When Zn on Si's site next to interstitial O in diamond cubic Si (Fd-3m) (in its lowest form at each charge) is calculated with HSE06 hybrid DFT, the lowest principal value of the elastic dipole (positive if it expands the crystal) (charge -1, Fermi level at the valence band top) is 0.8 eV, the middle principal value of the elastic dipole (positive if it expands the crystal) (charge -1, Fermi level at the valence band top) is 7.3 eV and the highest principal value of the elastic dipole (positive if it expands the crystal) (charge -1, Fermi level at the valence band top) is 16.8 eV.

We ran HSE06 hybrid DFT on the O_C-O_C complex in 4H-silicon carbide (most favourable atomic arrangement for each defect charge) (remark: not checked against measurements) and found that its lowest principal value of the elastic dipole (positive if it expands the crystal) (charge +2, Fermi level at the valence band top) is -15.0 eV, its middle principal value of the elastic dipole (positive if it expands the crystal) (charge +2, Fermi level at the valence band top) is -5.1 eV and its highest principal value of the elastic dipole (positive if it expands the crystal) (charge +2, Fermi level at the valence band top) is 25.5 eV.